First-principles data

Within GGA-PBEsol, PbGeC2 in P-4m2 is found to have an incompressibility of 139 GPa.

CdCu<sub>5</sub> in P6/mmm was studied in GGA-PBEsol, where its incompressibility equals 127 GPa.

HfZrFe<sub>2</sub>Si<sub>2</sub> in P-62m was studied in SevenNet-l3i5 (machine-learned potential), where its incompressibility equals 181 GPa.

Sr<sub>2</sub>AgAuSb<sub>2</sub> in P-6m2 was studied in PET-OMat-S (machine-learned potential), where its incompressibility equals 45 GPa.

cubic perovskite CsCaBr<sub>3</sub> in Pm-3m was studied in revTPSS, where its incompressibility equals 20 GPa.

NiAs-type TiAs (starting model isostructural with NiAs) was studied in LDA, where its incompressibility equals 136 GPa.

Experimentally, Ge (Fd-3m) has a bulk modulus of 77.2 GPa (isothermal). Ge was studied in GFN1-xTB (tight binding), where its incompressibility equals 70 GPa.

Within GGA-PBEsol, antiperovskite Ca3BiN in Pm-3m (on the lattice of Ca3AuN) is found to have an incompressibility of 72 GPa.